Simulation summary

- Ca3Pt3Cu [Cmcm], substitutional zinc on the copper site, 1-in-6 replacement: DFT-r2SCAN substitutional energy -0.67 eV
- NiZrGeAs [P4/nmm]: MACE-MPA-0 (machine-learned potential) volume 16.3 Å³ per atom
- Co4Pt5Ni [P4/mmm], (110) surface, 5.7 Å film: DFT-HSE06 (remark: doubtful: the cells may be in different spin or electronic states, so their differences needn't come from the stated change) electronic density of states near the Fermi level (within about 0.2 eV) 0.385 states/eV per atom, spin polarization near EF -37.46 %, largest atomic spin magnetic moment 2.574 μ_B
- boron monoselenide [R3m], sheet, thickness 1 layer: TASK (remark: doubtful) electron effective mass 0.25 m_0